DFT results

Formula  System  Theory  Remark  Result
hydrogenated a-SiC containing 42 atom % H (Si$_{40}$C$_{44}$H$_{60}$ supercell)  reaction Si-C + HCl → Si-Cl + H-C of one molecule with one Si-C bond, one 1.88 Å bond taken as typical, Si (attacked, 4 C neighbours) and C (leaving, 2 H and 2 Si neighbours at 107°, 108° and 111° to the bond), bare site before the molecule comes  r²SCAN+rVV10  the glass is a bond-switching model  net atomic charge on the attacked Si (Bader) 2.72 e; net Bader charge on the departing C -1.46 e
amorphous Si$_{44}$O$_{66}$ cell representing SiOₓ at x = 1.5  reaction Si-Si + HCl → Si-Cl + H-Si of one molecule with one Si-Si bond, at the TS, representative 2.31 Å Si–Si bond, attacked Si with 1 O + 3 Si neighbours, leaving Si with 3 O + 1 Si neighbours at 105°, 111°, 116° to the bond  r²SCAN+rVV10  the glass is a bond-switching model; other bonds change too  net atomic charge on the attacked Si (Bader) 1.03 e; net Bader charge on the departing Si 2.90 e; Bader charge of the molecule-derived Cl -0.56 e; Bader charge on the transferred H atom -0.58 e
hydrogenated amorphous SiCN with 21 atomic percent hydrogen (simulated as Si$_{46}$N$_{32}$C$_{26}$H$_{28}$)  reaction Si-H + H2 → Si-H + H2 of one molecule with one Si-H bond, at one 1.49 Å bond picked as typical, with the attacked Si bonded to 1 H, 2 N and 1 C, and the leaving H to 1 Si, in the product  r²SCAN+rVV10  the glass is a bond-switching model  net atomic charge on the attacked Si (Bader) 2.90 e; q$_{Bader}$(attacking H of the molecule) -0.67 e
fluorinated silicate glass (SiOF) containing 7 at.% F (Si$_{36}$F$_8$O$_{68}$ cell)  reaction Si-O + HBr → Si-Br + H-O of one molecule with one Si-O bond, at the top of the reaction barrier for one typical 1.62 Å bond, first shell of attacked Si: 4 O, of departing O: 2 Si, starting angle at O 150°  r²SCAN+rVV10  the glass is a bond-switching model  net atomic charge on the attacked Si (Bader) 3.13 e; net Bader charge on the departing O -1.46 e; Bader charge of the molecule-derived Br -0.65 e; Bader charge on the transferred H atom 0.64 e
hydrogen-free a-SiOC containing 9 at.% carbon (Si$_{42}$C$_{10}$O$_{64}$ cell)  reaction Si-O + HBr → Si-Br + H-O of one molecule with one Si-O bond, at the transition state for one 1.65 Å bond selected for low TS energy, attacked Si coordinated to 3 O and 1 C, leaving O to 2 Si at 92° to that bond  r²SCAN+rVV10  the glass is a bond-switching model; the highest of 2 saddles  net atomic charge on the attacked Si (Bader) 3.11 e; net Bader charge on the departing O -1.56 e; Bader charge of the molecule-derived Br -0.62 e; Bader charge on the transferred H atom 0.59 e
amorphous HfSiO4  reaction Si-O + NH3 → Si-NH2 + H-O of one molecule with one Si-O bond, at one 1.59 Å bond picked as typical, with the attacked Si bonded to 4 O, and the leaving O to 1 Si and 1 Hf at an angle of 157° to the bond, at the transition state  r²SCAN+rVV10  a learned potential made the glass; the attacked bond doesn't fully break; a higher saddle may lie on the way  net atomic charge on the attacked Si (Bader) 3.23 e; net Bader charge on the departing O -1.45 e; Bader charge of the molecule-derived N -1.44 e; Bader charge on the transferred H atom 0.62 e
amorphous SiOCN (hydrogen content 11 at.%, cell composition Si$_{40}$O$_{40}$N$_{18}$C$_{10}$H$_{14}$)  reaction Si-N + CH3OH → Si-OCH3 + H-N of one molecule with one Si-N bond, activated complex, typical bond of 1.72 Å, Si bonded to 2 O and 2 N, leaving N to 3 Si at 122° and 127° to it  r²SCAN+rVV10  the glass is a bond-switching model; other bonds change too; the attacked bond doesn't fully break  net atomic charge on the attacked Si (Bader) 3.18 e; net Bader charge on the departing N -2.15 e; Bader charge of the molecule-derived O -1.33 e; Bader charge on the transferred H atom 0.52 e
non-crystalline CaMgSi$_2$O$_6$  reaction Si-O + HF → Si-F + H-O of one molecule with one Si-O bond, one 1.65 Å bond taken as typical, in a 121° Si–O–Si linkage with 4 O on the attacked Si and 2 Si on the leaving-group O, reactant state with the molecule nearby  r²SCAN+rVV10  a learned potential made the glass; other bonds change too  net atomic charge on the attacked Si (Bader) 3.23 e; net Bader charge on the departing O -1.61 e; Bader charge of the molecule-derived F -0.82 e; Bader charge on the transferred H atom 0.73 e
borosilicate glass with four B to 15 Si (modelled as Si30B8O72)  reaction Si-O + H2 → Si-H + H-O of one molecule with one Si-O bond, at one 1.62 Å bond picked as typical, with the attacked Si bonded to 4 O, and the leaving O to 2 Si at an angle of 136° to the bond, before the molecule comes  r²SCAN+rVV10  the glass is a bond-switching model  net atomic charge on the attacked Si (Bader) 3.27 e; net Bader charge on the departing O -1.63 e
amorphous phosphosilicate with a 1:8 phosphorus-to-silicon atom ratio (represented by Si$_{32}$P$_4$O$_{74}$)  reaction Si-O + CH3OH → Si-OCH3 + H-O of one molecule with one Si-O bond, at one 1.63 Å bond picked for a low transition state and for a low product, with the attacked Si bonded to 4 O, and the leaving O to 2 Si at an angle of 126° to the bond, with the molecule beside it, before it reacts  r²SCAN+rVV10  the glass is a bond-switching model  net atomic charge on the attacked Si (Bader) 3.26 e; net Bader charge on the departing O -1.63 e; Bader charge of the molecule-derived O -1.17 e; Bader charge on the transferred H atom 0.61 e
amorphous SiOₓ with x = 1.75 (modelled as Si40O70)  reaction Si-Si + H2 → Si-H + H-Si of one molecule with one Si-Si bond, at one 2.33 Å bond picked for a low transition state and as typical, with the attacked Si bonded to 3 O and 1 Si, and the leaving Si to 2 O and 2 Si at angles of 103°, 113° and 114° to the bond, in the product  r²SCAN+rVV10  the glass is a bond-switching model  net atomic charge on the attacked Si (Bader) 3.12 e; net Bader charge on the departing Si 2.49 e; q$_{Bader}$(attacking H of the molecule) -0.69 e; Bader charge on the transferred H atom -0.66 e
p-OSG (SiCOH) with 2 CH3 per 3 Si (cell composition Si$_{27}$C$_{18}$O$_{45}$H$_{54}$)  reaction Si-O + CH3OH → Si-OCH3 + H-O of one molecule with one Si-O bond, one 1.64 Å bond screened for a low transition-state energy, first shell of attacked Si: 3 O and 1 C, of leaving O: 2 Si at 128° from the bond, molecule at the site but not yet reacted  r²SCAN+rVV10  the glass is a bond-switching model  net atomic charge on the attacked Si (Bader) 3.14 e; net Bader charge on the departing O -1.64 e; Bader charge of the molecule-derived O -1.17 e; Bader charge on the transferred H atom 0.62 e